Simulation summary

## layered hexagonal AlN (P63/mmc), (10-10) surface, 8.6 Å film
GGA-PBE results
EA: 3.0 eV
measured: AlN (P63mc): electron affinity = 1.9 eV

## Sn$_{3}$GeSi$_{2}$ (Imm2), (010)-oriented surface, 4.3 Å film, hydrogen-capped
GGA-PBE results
EA: 3.9 eV

## BiSbSe$_{3}$, two-dimensional crystal
GGA-PBEsol results
EA: 5.0 eV

## CdCoF$_{4}$ (Cmmm), (010)-oriented surface, 6.9 Å film
GGA-PBEsol results
EA: 5.4 eV

## Al$_{3}$PAs$_{2}$ (I-4m2), (100)-oriented surface, 4.0 Å film
PBEsol+D3(BJ) results
EA: 3.6 eV

## rhombohedral cadmium metastannate, (0001)-oriented surface, 20.0 Å film
vdW-DF-cx results
EA: 5.0 eV

## cinnabar-type mercury selenide (P3$_{1}$21), (10-10)-oriented surface, 9.8 Å film
GGA-PBE results
EA: 4.5 eV

## GeBi$_{2}$Te$_{4}$ (R3m), two-dimensional crystal, 1 layer
rev-vdW-DF2 results
remark: doubtful
EA: 4.4 eV

## Ge$_{2}$SSe (Pmc2$_{1}$), two-dimensional crystal, 1 layer
HSE06@PBE results
EA: 3.1 eV

## rhombohedral chromium tribromide, two-dimensional crystal, 1 layer
DFT-LDA results
EA: 5.0 eV

## CSi$_{3}$ (P3m1), (11-20)-oriented surface, 6.7 Å film
DFT-LDA results
EA: 4.7 eV

## zirconium disulfide (P-3m1), two-dimensional crystal, 3 layers
DFT-LDA results
EA: 5.6 eV

## SnGeS$_{2}$ (Cm), (010)-oriented surface, 5.9 Å film
GGA-PBEsol results
EA: 3.9 eV

## corundum-type indium oxide, (0001)-oriented surface, 9.8 Å film
GGA-PBE results
EA: 5.0 eV
measured: In2O3 (Ia-3): electron affinity = 4.3 eV

## AlBN2 (Pmc21), (010) surface, 10.0 Å film
HSE results
EA: 2.9 eV

## chalcopyrite silver indium telluride, (110)-oriented surface, 9.0 Å film
AM05 results
EA: 3.9 eV

## CdZnPF (P-6m2), (11-20)-oriented surface, 4.0 Å film
GGA-PBEsol results
EA: 3.8 eV

## trirutile-type magnesium tantalate, (001)-oriented surface, 18.4 Å film
r²SCAN results
EA: 4.6 eV

## (112̄0) TlVC₂ surface (R3m, #160), film 3.5 angstroms in thickness
DFT-LDA results
EA: 3.9 eV

## GeSi$_{2}$N$_{4}$ (P2$_{1}$/m), (010)-oriented surface, 7.4 Å film
DFT-LDA results
EA: 5.3 eV

## B$_{3}$Al$_{2}$As$_{5}$ (C2), (100)-oriented surface, 12.4 Å film
HSE06@PBE results
EA: 3.5 eV

## GeSiO$_{4}$ (I4$_{1}$md), (110)-oriented surface, 4.3 Å film
GGA-PBEsol results
EA: 5.5 eV

## hafnium triselenide, two-dimensional crystal
GGA-PBE results
EA: 5.0 eV

## TaNbO$_{5}$ (P2$_{1}$/m), (010)-oriented surface, 3.8 Å film
GGA-PBEsol results
EA: 4.0 eV